[PBEsol on HSE06 geometries] monoclinic HfO2, nitrogen replacing oxygen (NO), charge +2, spin 1/2, on the O site with 3 Hf at a mean 2.08 Å, about C1 symmetry, nucleus: Hf with 6 O at 2.05 to 2.23 Å and 1 N at 2.24 Å, 2.24 Å from the atom with the most spin (remark: the isotropic part lacks core polarization): isotropic ¹⁷⁷Hf hyperfine coupling a = -13.3 MHz, axial ¹⁷⁷Hf hyperfine coupling b (A∥ = a + 2b) = -0.67 MHz